First-principles data

## trigonal ZrSiGe2 [P3m1]
DFT-PBE results
electronic density of states at the Fermi level N(EF): 0.263 states/eV per atom
average Fermi velocity: 1.987 10⁵ m/s

## rhombohedral InBSbAs [R3m]
DFT-PBEsol results
electronic density of states at the Fermi level N(EF): 0.371 states/eV per atom

## rhombohedral Hf3O [R-3c]
DFT-PBE results
electronic density of states at the Fermi level N(EF): 0.263 states/eV per atom

## rock-salt TaC [Fm-3m], +0.75% uniaxial strain along [111]
DFT-PBE results
electronic density of states at the Fermi level N(EF): 0.322 states/eV per atom
average Fermi velocity: 9.581 10⁵ m/s
uniaxial stress σ (positive in tension): 3.188 GPa